Computed values

formula & space group & theory & C_abs/V of a small sphere in water (400–700 nm) [μm²/μm³] & C_abs/V of a small sphere in water (700–1350 nm) [μm²/μm³] \\
\hline
MgHfIn2 & P4/mmm & r²SCAN & 9.0 & 5.0 \\
HfBaSe3 & C2221 & r²SCAN+rVV10 & 6.4 & 4.8 \\
Y2Zn3Al & Fmmm & r²SCAN & 25 & 6.6 \\
Pd6InSb2 & P-62m & r²SCAN & 20 & 3.9 \\